Calculated properties

Crystal  Functional  Remark  Binding energy of the free neutral atom to the sheet (positive if bound) [eV]
Zr adatom defect in free-standing monolayer MoS2 (2H phase)  r²SCAN+rVV10  the same atoms are lower as another defect; not checked against measurements  2.98
S adatom defect in free-standing monolayer WSe2 (2H phase)  DFT-HSE06  the same atoms are lower as another defect; not checked against measurements  1.34
Sn adatom defect in free-standing monolayer WS2 (2H phase)  r²SCAN+rVV10  not checked against measurements  1.01